DFT results

According to rev-vdW-DF2//r2SCAN+rVV10, the reaction Cl* + H* → HCl(g) (recombinative desorption) with one atom from each of two neighbouring top atoms that aren't dimerised (GeH-Cl and GeH-H) on otherwise H-terminated 1 ML Ge on Si(001)-(2×1) (2.36 nm² slab cell) (remark: not checked against measurements) has an E$_{rxn}$ to fully separated products of 0.42 eV. At the rev-vdW-DF2//r2SCAN+rVV10 level, the reaction Zr(NMe2)4 → Zr(NMe2)3* + NMe2* (Zr(NMe2)4 = tetrakis(dimethylamido)zirconium) on bare Mo(110) (1.12 nm² cell) (remark: not checked against measurements) shows an energy of the adsorbed products relative to the separated reactants of -3.54 eV.